DFT results

Calculations on the reaction SbH3(g) → SbH2* + H* (dissociative adsorption) at the two atoms of one dimer (bare Si and bare Si) on Si(001) 2x1 (rest of the surface covered with Cl) (periodic cell with a 2.36 nm² cross section) with transition-state theory on rev-vdW-DF2//r2SCAN+rVV10 (remark: r2SCAN+rVV10 missed its lab check on barriers) yield a log10 of the first-order rate constant in s⁻¹ for barrier crossing from the adsorbed state at 400 °C of 10.1, a log10 of the first-order rate constant in s⁻¹ for barrier crossing from the adsorbed state at 600 °C of 10.7, a log10 of the first-order rate constant in s⁻¹ for barrier crossing from the adsorbed state at 800 °C of 11.1 and a log10 of the first-order rate constant in s⁻¹ for barrier crossing from the adsorbed state at 1000 °C of 11.4.

Calculations on the reaction AsH2C(CH3)3(g) → AsHC(CH3)3* + H* (dissociative adsorption) at the two atoms of one dimer (bare Ge and bare Ge) on clean Si(001)-2×1 (2.36 nm² cell) with transition-state theory on RPBE//r2SCAN+rVV10 (remark: r2SCAN+rVV10 missed its lab check on barriers) yield a log₁₀ of the first-order rate constant for reaction from the adsorbed state, in s⁻¹, at 400 °C of 7.7, a log₁₀ of the first-order rate constant for reaction from the adsorbed state, in s⁻¹, at 600 °C of 8.9, a log₁₀ of the first-order rate constant for reaction from the adsorbed state, in s⁻¹, at 800 °C of 9.6 and a log₁₀ of the first-order rate constant for reaction from the adsorbed state, in s⁻¹, at 1000 °C of 10.1.

Calculations on the reaction O-Mo(NtBu)2(NMe2)* → O-MoH(NtBu)2* + MeN=CH2 (β-hydride elimination; following O-H* + Mo(NtBu)2(NMe2)2 → O-Mo(NtBu)2(NMe2)* + HNMe2; the grafted Mo is bonded to one O of the surface) on SiO2(101) surface (α-cristobalite) bearing 4.9 OH/nm² as single silanols (1.63 nm² slab cell) with transition-state theory on ωB97M-V//r2SCAN+rVV10 (remark: not checked against measurements; the products lie above the transition state) yield a log10 of k in 1/s for the activated step at a temperature of 100 °C of -14.9, a log10 of k in 1/s for the activated step at a temperature of 200 °C of -9.1, a log10 of k in 1/s for the activated step at a temperature of 300 °C of -5.3 and a log10 of k in 1/s for the activated step at a temperature of 400 °C of -2.6.